First-principles data

With RPBE, we obtain for Ta migration along the fcc Ir Σ11 (113)[1$\bar{1}$0] symmetric tilt GB (remark: the same calculation in r2SCAN missed its lab check) a segregation energy from the energetically most favorable site in bulk iridium (negative if exothermic) of -0.08 eV.